First-principles data

Compound; Symmetry; System; Theory; Remark; Result
trigonal AlSCl; P3m1; uniaxially strained by +1.5% along [1-100], zero transverse strain; revTPSS; -; calculated smallest direct gap 4.087 eV
MnFeB2; Amm2; -; HSE06; -; volume 8.5 Å³ per atom
RuNiP; F-43m; -; r²SCAN; -; "lattice constant a 5.346 Å; density 8.291 g/cm³; mean distance to the nearest neighbour 2.315 Å; mean distance from Ni to its 4 nearest neighbours 2.315 Å"
cubic Ti6GaSb; Pm-3; -; LDA; -; volume 15.9 Å³ per atom
monoclinic Ra2SrCaBr8; C2/m; -; r²SCAN; -; "lowest optical phonon at the zone centre (negative if imaginary) 17.96 cm⁻¹; mean electronic relative permittivity 3.110; long-wavelength refractive index (mean over directions) 1.764"
rhombohedral Al5P2As2Sb; R3m; -; r²SCAN; -; formation energy -0.56 eV per atom
orthorhombic ordered CdS0.5Te0.5; Pmn2_1; under an applied pressure of 1.5 GPa; DD-PBE0; -; calculated smallest direct gap 1.340 eV
orthorhombic Au3Cu5; Cmmm; -; HSE06; -; density of states within about 0.4 eV of the Fermi level 0.228 states/eV per atom
monoclinic HfSiGe2O8; P2/m; -; PET-OMat-S (machine-learned potential); without LO-TO splitting; highest zone-center phonon 820 cm⁻¹
tetragonal MnFeZn4; P4/mmm; +0.8% axial strain in the [100] direction; HISS; -; magnetic moment 1.19 μB per atom
tetragonal CoNi2Cd3; P4/mmm; -; PET-OMat-S (machine-learned potential); -; volume 15.2 Å³ per atom
trigonal RbCsHg2As2; P-3m1; -; PBEsol; -; lowest optical phonon at the zone centre (negative if imaginary) 30.09 cm⁻¹
MgRhSb; F-43m; -; HISS; -; calculated band gap 0.00 eV
trigonal ZnTiN2; P3m1; -; B1WC; without LO-TO splitting; highest zone-center phonon 730 cm⁻¹
monoclinic Ba2La4S5O3; Cm; -; MACE-MPA-0+D3(BJ) (machine-learned potential); -; formation energy -2.62 eV per atom
Ca2HfZrSb2P2; P2/m; -; MS-PBEl; -; formation energy -0.92 eV per atom
trigonal In2Ga2As3Sb; P3m1; +0.8% axial strain in the [1-100] direction; GFN1-xTB (tight binding); -; volume 26.6 Å³ per atom
tetragonal Sc3Ru2Si; P4/mmm; -; HSE06; -; density of states within about 0.2 eV of the Fermi level 0.296 states/eV per atom
NbRuCu; P63/mmc; -; WC; -; calculated band gap 0.00 eV
CrTiCN; R3m; at 7.5 GPa; PBEsol; -; "density of states within about 0.2 eV of the Fermi level 0.706 states/eV per atom; mean Fermi velocity 2.173 10⁵ m/s; spin polarisation near the Fermi level 40.69 %; largest spin moment on one atom 0.818 μB"
orthorhombic TiW2MoSi8; Cmmm; -; PBEsol; -; volume 13.4 Å³ per atom
cubic Ta6NiPt; Pm-3; -; PET-OMat-S (machine-learned potential); -; lowest optical phonon at the zone centre (negative if imaginary) 79.74 cm⁻¹
rhombohedral Al4C3; R-3m; +3.38% shear strain between [1-100] and [0001]; LDA; -; "energy relative to the unstrained cell 4.412 meV/atom; shear stress 3.733 GPa"
tetragonal Rb3AuI2; I4/mmm; -; r²SCAN; -; lowest optical phonon at the zone centre (negative if imaginary) 19.64 cm⁻¹
VFeCoAl; F-43m; -; LDA; -; magnetic moment 0.16 μB per atom
monoclinic Sn2Mn2S3Te; Pm; -; LDA; -; formation energy -0.30 eV per atom
monoclinic K2Ga2GeO6; C2/m; under an applied pressure of 9 GPa; PET-OMat-S (machine-learned potential); -; volume 12.2 Å³ per atom
KNaLi2Se2; P4mm; -; r²SCAN; -; electron effective mass 0.30 electron masses
tetragonal KRbH2F4; I422; -; r2SCAN+D3(BJ)-ATM; -; "lowest optical phonon at the zone centre (negative if imaginary) 77.71 cm⁻¹; mean electronic relative permittivity 1.909; long-wavelength refractive index (mean over directions) 1.382; birefringence (extraordinary less ordinary index) -0.018"
Rh2CdLi3; Cmmm; -; LDA; -; formation energy -0.20 eV per atom
monoclinic C3BrN; P2_1/m; under an applied pressure of 2 GPa; LDA; -; volume 14.9 Å³ per atom
monoclinic BeMg3SeTeS2; Cm; +0.8% axial strain in the [010] direction; PBEsol; without LO-TO splitting; highest zone-center phonon 497 cm⁻¹